formula & case & theory & remark & ground-state QTAIM charge of Ru [e] & QTAIM charge of Ru in the presence of the core hole, including the hole's charge [e] \\
\hline
Ru(0001), with a quarter layer of O in hcp hollows (2×2) & surface Ru atom (bonded to H and 9 Ru, and to As of the adsorbate; 1.1 Å below the adsorbate-free surface's top heavy atom) beside reacted AsH3 (split into As (on Ru) and 3 × H (on Ru)), coverage 0.99 per nm² & r2SCAN on r2SCAN+rVV10 geometries & other products may be lower & -0.01 & -0.32 \\